Simulation summary

rev-vdW-DF2 predicts that breakdown of CH2NH2 already adsorbed on ruthenium (0001) into CH2* and NH2* (remark: not checked against measurements) has a ΔE_rxn (species adsorbed separately) of -0.41 eV.